Simulation summary

Formula	Symmetry	System	Functional	Remark	Result
MgPt<sub>2</sub>Al	I4/mmm	-	TASK	-	density of states within about 0.4 eV of the Fermi energy 0.260 states/eV per atom
LaNiAl	P2<sub>1</sub>/c	aluminum-site silicon, 1/8 substitution	r²SCAN+SOC	-	density of states within about 0.4 eV of the Fermi energy 0.546 states/eV per atom
Sr<sub>2</sub>CaRuO<sub>6</sub>	P2<sub>1</sub>/c	-	r²SCAN	-	density of states within about 0.4 eV of the Fermi energy 0.329 states/eV per atom; spin polarisation near the Fermi level 98.59 %; maximum spin magnetic moment on a single atom 1.229 μB
cubic inverse perovskite Ba<sub>3</sub>SnN	-	tin-site indium, 1/8 substitution	r²SCAN+D3(BJ)	-	density of states within about 0.4 eV of the Fermi energy 1.146 states/eV per atom
Pt<sub>3</sub>SSe<sub>3</sub>Te<sub>2</sub>	Cm	-	rev-vdW-DF2	-	density of states within about 0.4 eV of the Fermi energy 0.261 states/eV per atom
Hf3Zr4TiN8	R-3m	-	r²SCAN+SOC	-	density of states within about 0.4 eV of the Fermi energy 0.332 states/eV per atom
Sr3La3Si4	C2	neutral Sr vacancy (12-fold site), 30-atom cell	HISS	-	density of states within about 0.4 eV of the Fermi energy 0.532 states/eV per atom
La<sub>4</sub>Pt	I4/m	platinum-site silver, 1/5 substitution	HSE	-	density of states within about 0.4 eV of the Fermi energy 1.060 states/eV per atom
NbWMn4	F-43m	-	r²SCAN	-	density of states within about 0.4 eV of the Fermi energy 0.994 states/eV per atom; spin polarisation near the Fermi level 37.99 %; maximum spin magnetic moment on a single atom 1.901 μB
ZrIrCoZn	F-43m	iridium-site platinum, 1/8 substitution	r²SCAN+rVV10	doubtful: the cells may be in different spin or electronic states, so their differences needn't come from the stated change	density of states within about 0.4 eV of the Fermi energy 0.484 states/eV per atom; total spin magnetic moment of the cell 3.224 μB
VRh<sub>3</sub>Ga<sub>2</sub>	P4/mmm	gallium-site indium, 1/8 substitution	mBEEF	-	density of states within about 0.4 eV of the Fermi energy 0.579 states/eV per atom
TaMo<sub>3</sub>Ge<sub>7</sub>Si	Pm	molybdenum-site hafnium (next to 9 Ge), 1/6 substitution	r²SCAN	-	density of states within about 0.4 eV of the Fermi energy 0.322 states/eV per atom
Mn<sub>2</sub>Co<sub>3</sub>Ga	P-3m1	neutral cobalt-on-gallium antisite defect, supercell of 36 atoms	GGA-PBEsol	-	density of states within about 0.4 eV of the Fermi energy 0.777 states/eV per atom; spin polarisation near the Fermi level 45.95 %; total spin magnetic moment of the cell 52.98 μB; maximum spin magnetic moment on a single atom 2.671 μB
Ba<sub>2</sub>V<sub>5</sub>O<sub>9</sub>	P4/mmm	neutral vacant oxygen site (site 4 of 4), supercell of 32 atoms	GGA-PBEsol	-	density of states within about 0.4 eV of the Fermi energy 0.462 states/eV per atom; spin polarisation near the Fermi level 11.35 %; total spin magnetic moment of the cell 1.48 μB; maximum spin magnetic moment on a single atom 0.380 μB
Mo<sub>3</sub>Cr	Pm-3n	neutral vacant chromium site, supercell of 32 atoms	HSE	-	density of states within about 0.4 eV of the Fermi energy 0.543 states/eV per atom
Hf<sub>2</sub>Ti<sub>3</sub>VN<sub>6</sub>	Pm	nitrogen-site boron (next to 2 Hf, 2 Ti and 2 V), 1/12 substitution	r²SCAN	-	density of states within about 0.4 eV of the Fermi energy 0.386 states/eV per atom; spin polarisation near the Fermi level 7.09 %; total spin magnetic moment of the cell 2.655 μB; maximum spin magnetic moment on a single atom 1.229 μB
TaCu<sub>3</sub>Zn<sub>2</sub>	P4/mmm	neutral zinc-on-copper antisite defect (14-fold site), supercell of 24 atoms	r²SCAN+SOC	-	density of states within about 0.4 eV of the Fermi energy 0.368 states/eV per atom
La3NiIn5	P31m	neutral Ni-on-In antisite (9-fold site), 27-atom cell	GGA-PBEsol	-	density of states within about 0.4 eV of the Fermi energy 0.641 states/eV per atom
Bi3SeS3	P21/m	Te substituting for Se, 1 in 4	r²SCAN	-	density of states within about 0.4 eV of the Fermi energy 0.238 states/eV per atom
VTaO<sub>4</sub>	I-4m2	neutral vacant tantalum site, supercell of 30 atoms	SOGGA	-	density of states within about 0.4 eV of the Fermi energy 0.331 states/eV per atom; spin polarisation near the Fermi level 83.56 %; total spin magnetic moment of the cell 4.999 μB; maximum spin magnetic moment on a single atom 1.740 μB
Hf<sub>2</sub>Ni	I4/mcm	nickel-site copper, with 12.5% copper	OFR2	doubtful: the average over energy may be far from the value at the Fermi level itself, and can even change the other way	density of states within about 0.4 eV of the Fermi energy 1.125 states/eV per atom
Co<sub>3</sub>Al	Fm-3m	cobalt-site iron (next to 4 Al and 4 Co), 1/24 substitution	r²SCAN+rVV10	-	density of states within about 0.4 eV of the Fermi energy 0.754 states/eV per atom; spin polarisation near the Fermi level -57.74 %; total spin magnetic moment of the cell 39.56 μB; maximum spin magnetic moment on a single atom 2.573 μB
NiCo<sub>2</sub>Se<sub>4</sub>	I4<sub>1</sub>/amd	selenium-site phosphorus, 1/16 substitution	N12	-	density of states within about 0.4 eV of the Fermi energy 0.583 states/eV per atom
Fe<sub>15</sub>Pd	Pm-3m	neutral palladium-on-iron antisite defect (site 1 of 4), supercell of 32 atoms	GGA-PBEsol	-	density of states within about 0.4 eV of the Fermi energy 0.959 states/eV per atom; spin polarisation near the Fermi level 4.16 %; total spin magnetic moment of the cell 70.7 μB; maximum spin magnetic moment on a single atom 2.512 μB